PBEsol predicts that Hf3Ti3CoSb2 in P-62m (on the lattice of Hf3Zr3CoSb2) has a bulk elastic modulus of 87 GPa.

HSE06+D3(BJ) gives monoclinic V₂Ti₂S₅Se₃ in Pm a total magnetic moment per atom of 0.2 μ_B/atom.

MACE-MPA-0 (machine-learned potential) predicts that orthorhombic Mo₅CoPd₃Pt in Pmm2 (remark: without LO-TO splitting) has a highest optical phonon frequency at Γ of 210 cm^-1.

PBEsol gives rhombohedral RbUF₆ in R3̄ a total magnetic moment per atom of 0.1 μ_B/atom.